With r2SCAN+rVV10, we obtain for Fm-3m NbN(100) on Ia-3 AgSbF6(100) a minimum distance across the interface d_min of 1.95 Å and an interface dipole (ID) of -2.14 eV.
Calculations on SrBi₂Ta₂O₉(110) grown on MoSe₂(0001) with r2SCAN+rVV10 yield a work of separation of 0.317 J/m2, a minimum distance across the interface d_min of 2.85 Å and an interface dipole (ID) of 0.0915 eV.
Calculations on a (101̄4) slab of ZnYGe (P6₃/mmc, #194) with r2SCAN yield a work function Φ of 3.95 eV.
With r2SCAN+rVV10 with HSE06 band edges, we obtain for P41212 SiO2(100) on F-43m GaAs(110) a valence-band offset (SiO₂ minus GaAs) of -3.47 eV and a conduction-band offset (SiO₂ minus GaAs) of 2.78 eV.
With r2SCAN+rVV10 with HSE06 band edges, we obtain for Fm-3m RbI(100) on R-3m B6O(01-12) a valence-band offset (RbI minus B₆O) of -1.80 eV and a conduction-band offset (RbI minus B₆O) of 0.000177 eV.
With r2SCAN+rVV10, we obtain for two-layer HfGeTe (remark: this method failed a lab check: work of separation) a work of separation of 0.429 J/m2.
Calculations on the CaS(100)/LaCuOS(001) interface with r2SCAN+rVV10 with HSE06 band edges yield a valence-band offset (CaS minus LaCuOS) of -1.07 eV and a conduction-band offset (CaS minus LaCuOS) of -0.528 eV.
Calculations on Li(110) grown on ScAl₃(110), coincidence cell 4 with r2SCAN+rVV10 yield a work of separation of 1.68 J/m2, a minimum distance across the interface d_min of 2.64 Å and a contact potential difference of -0.888 eV.
Calculations on amorphous P0.9Al0.1O2.4 on 4H-SiC with r2SCAN with hybrid band edges (remark: a learned potential made the glass; this method failed a lab check: barrier for electrons) yield an electron injection barrier of 4.95 eV.
Calculations on SrHg(100) grown on BaGeO₃(001) with r2SCAN+rVV10 yield a minimum distance across the interface d_min of 2.42 Å and an interface dipole (ID) of 1.26 eV.
Calculations on F-43m TmNiSb(110) on R-3c LaAlO3(10-14) with r2SCAN+rVV10 with HSE06 band edges (remark: 4f levels left out) yield a valence-band offset (TmNiSb minus LaAlO₃) of 4.35 eV and a conduction-band offset (TmNiSb minus LaAlO₃) of -0.513 eV.
With r2SCAN+rVV10, we obtain for Cu(100) grown on LuNbO₄(010) (remark: this method failed a lab check: work of separation) a work of separation of 0.833 J/m2.
With r2SCAN+rVV10, we obtain for GdTaO₄(010) grown on hexagonal CdSe(112̄0) a work of separation of 0.630 J/m2, a minimum distance across the interface d_min of 2.35 Å and an interface dipole (ID) of -0.342 eV.
With r2SCAN+rVV10, we obtain for Pt₅Se₄(001) grown on bcc W(100), coincidence cell 4 a work of separation of 3.16 J/m2, a minimum distance across the interface d_min of 2.45 Å and a contact potential difference of 0.886 eV.
Calculations on CoPt(001) deposited on Cu₂CdGeTe₄(001) with r2SCAN+rVV10 with HSE06 band edges (remark: this method failed a lab check: a barrier's change between two metals on one substrate) yield an n-SBH of -0.0355 eV and a p-SBH of 0.561 eV.
Calculations on Fm-3m ScSb(100) on P-3m1 BaMg2P2(10-11) with r2SCAN+rVV10 yield a minimum distance across the interface d_min of 2.79 Å and an interface dipole (ID) of 1.57 eV.
Calculations on CuGaTe₂(110) grown on CsS(101), coincidence cell 2 with r2SCAN+rVV10 yield a work of separation of 0.467 J/m2, a minimum distance across the interface d_min of 2.30 Å and an interface dipole (ID) of 2.23 eV.
Calculations on CdTe(110) with a Cd overlayer with r2SCAN with HSE06 band edges (remark: this method failed a lab check: a barrier's change between two contacts on one III–V crystal; this method failed a lab check: a barrier's change between two nitrides or other such compounds on Si or Ge) yield an n-SBH of 0.179 eV and a p-SBH of 1.06 eV. When Cd on CdTe is measured, the Schottky barrier for holes is 1.18 eV.
With r2SCAN+rVV10, we obtain for GdGaO₃(001) grown on PoO₂(110) a work of separation of 1.40 J/m2, a minimum distance across the interface d_min of 2.28 Å and an interface dipole (ID) of 1.43 eV.
With r2SCAN+rVV10, we obtain for NiWO₄(010) grown on ZnWO₄(010) a work of separation of 1.17 J/m2, a minimum distance across the interface d_min of 2.24 Å and an interface dipole (ID) of 0.243 eV.
Calculations on Ru(101̄0) deposited on SrAgP(101̄2), coincidence cell 2 with r2SCAN+rVV10 with HSE06 band edges (remark: this method failed a lab check: a barrier's change between two metals on one substrate) yield an n-SBH of 0.811 eV and a p-SBH of 0.131 eV.
Calculations on HfS₂(0001) grown on GaGeTe(0001), coincidence cell 2 with r2SCAN+rVV10 yield a work of separation of 0.236 J/m2, a minimum distance across the interface d_min of 3.57 Å and an interface dipole (ID) of 0.581 eV.
Calculations on GaCoTc (I4mm, #107) with r2SCAN yield a net magnetization of 0.43 μ_B/atom.
With r2SCAN+rVV10 with HSE06 band edges, we obtain for the CdP₂(100)/Ag₂O₃(010) interface a valence-band offset (CdP₂ minus Ag₂O₃) of 1.38 eV and a conduction-band offset (CdP₂ minus Ag₂O₃) of 1.80 eV.
With r2SCAN+rVV10, we obtain for NbTe₂(201̄) grown on AgBr(110), coincidence cell 2 a minimum distance across the interface d_min of 2.80 Å and an interface dipole (ID) of -0.867 eV.
With r2SCAN+rVV10, we obtain for Fm-3m PbF2(111) on C2/c Bi2Se3O10(100) a work of separation of 0.364 J/m2, a minimum distance across the interface d_min of 2.09 Å and an interface dipole (ID) of -0.776 eV.
Calculations on Y₄C₅(110) grown on Ca₂V₂O₇(101) with r2SCAN+rVV10 (remark: this method failed a lab check: work of separation) yield a work of separation of 1.33 J/m2.
With r2SCAN+rVV10, we obtain for PbI₂(0001) [4H polytype] grown on RbSmS₂(0001), coincidence cell 2 a work of separation of 0.197 J/m2, a minimum distance across the interface d_min of 3.62 Å and an interface dipole (ID) of 2.04 eV.
Calculations on NdS(100) deposited on BaSe(100) with r2SCAN+rVV10 with HSE06 band edges (remark: this method failed a lab check: a barrier's change between two metals on one substrate; 4f levels left out) yield an n-SBH of 0.107 eV and a p-SBH of 2.56 eV.
Calculations on a (110) slab of ordered AlSb₀.₅As₀.₅ (I4̄2d, #122) with r2SCAN+rVV10 yield a valence band maximum below the vacuum level of 5.35 eV.
Calculations on Im-3m V(110) on F-43m NbRuSb(110) with r2SCAN+rVV10 with HSE06 band edges (remark: this method failed a lab check: a barrier's change between two metals on one substrate) yield an n-SBH of 0.404 eV and a p-SBH of 0.589 eV.
Calculations on hexagonal GaN(101̄0) grown on RbNdS₂(101̄1) with r2SCAN+rVV10 yield a work of separation of 0.762 J/m2, a minimum distance across the interface d_min of 2.29 Å and an interface dipole (ID) of 1.63 eV.